Computed values

[r²SCAN] FeScAlVN4 (Pc): total magnetic moment per atom = 0.00 μB/atom
[r2SCAN+rVV10] trigonal MnHoPS (P-3m1) (remark: 4f moments left out): total magnetic moment per atom = 0.00 μB/atom
[r²SCAN] orthorhombic intermetallic V3Cu2 (Fmmm) (remark: the magnetic order is undecided): total magnetic moment per atom = 0.00 μB/atom
[r²SCAN] hexagonal manganese iridium boride MnIr2B (P-6m2): total magnetic moment per atom = 0.00 μB/atom
[HSEsol] rhombohedral rubidium platinum sulfide RbPt2S3 (R-3m): total magnetic moment per atom = 0.00 μB/atom
[r²SCAN] hexagonal tungsten iron boride W2FeB6 (P63/mmc): total magnetic moment per atom = 0.00 μB/atom
[r²SCAN] orthorhombic lanthanum gallium oxide La3GaO6 (Cmc21): total magnetic moment per atom = 0.00 μB/atom
[r²SCAN] rhombohedral intermetallic ZrTiMnFe3 (R3m): total magnetic moment per atom = 1.16 μB/atom
[r2SCAN+rVV10] BiSbF (C2/m): total magnetic moment per atom = 0.00 μB/atom
[r2SCAN+rVV10] cubic cesium tin telluride Cs4SnTe4 (P-43m): total magnetic moment per atom = 0.00 μB/atom
[r²SCAN] tetragonal neodymium zirconium nitride Nd2Zr3N3 (P4/nmm) (remark: 4f moments left out): total magnetic moment per atom = 0.00 μB/atom
[HSE06+D3] orthorhombic Ge5Se4S (Cmcm): total magnetic moment per atom = 0.00 μB/atom
[r2SCAN+rVV10] trigonal Ta5MnPb4LiS11 (P3m1): total magnetic moment per atom = 0.00 μB/atom
[r2SCAN+rVV10] orthorhombic Bi4TeS5 (Pmn21): total magnetic moment per atom = 0.00 μB/atom
[r2SCAN+rVV10] orthorhombic NbAgSiS4 (Amm2): total magnetic moment per atom = 0.00 μB/atom
[r2SCAN+U] orthorhombic nickel platinum oxide Ni2PtO4 (P2221): total magnetic moment per atom = 0.00 μB/atom
[HSE] trigonal WNb2Al3La4K2O18 (P-3): total magnetic moment per atom = 0.00 μB/atom
[r²SCAN] triclinic copper vanadium oxide CuV3O8 (P-1): total magnetic moment per atom = 0.00 μB/atom
[r²SCAN] monoclinic silver indium aluminum oxide Ag2InAlO4 (C2/m): total magnetic moment per atom = 0.00 μB/atom
[r²SCAN] orthorhombic Ti4O3N2 (Immm): total magnetic moment per atom = 0.00 μB/atom
[r2SCAN+U] orthorhombic Fe2NaSbO6 (Pbcm): total magnetic moment per atom = 0.00 μB/atom
[r2SCAN+rVV10] Ti2O3(TeO3) (P21): total magnetic moment per atom = 0.00 μB/atom
[r²SCAN] cubic intermetallic TaOs3 (Pm-3m): total magnetic moment per atom = 0.00 μB/atom
[HSEsol] tetragonal barium zinc zirconium sulfide Ba6Zn6ZrS14 (I4/mcm): total magnetic moment per atom = 0.00 μB/atom
[r²SCAN] monoclinic CsTe3I (P2): total magnetic moment per atom = 0.00 μB/atom
[r²SCAN] hexagonal yttrium nickel aluminum silicide YNi2Al2Si (P6/mmm): total magnetic moment per atom = 0.00 μB/atom
[r²SCAN] monoclinic AgAs15O40 (C2): total magnetic moment per atom = 0.00 μB/atom
[r²SCAN] K2CuMn2(SH)S3 (Pmc21): total magnetic moment per atom = 0.00 μB/atom
[r2SCAN+U] FeOsO4 (P2/c): total magnetic moment per atom = 0.33 μB/atom
[r2SCAN+rVV10] SrBC2 (C2/m): total magnetic moment per atom = 0.00 μB/atom
[r²SCAN] TaWMn4Al4Si8 (Cmmm): total magnetic moment per atom = 0.00 μB/atom
[r²SCAN] tetragonal rubidium palladium oxide Rb3PdO2 (P41212) (remark: the magnetic order is undecided): total magnetic moment per atom = 0.17 μB/atom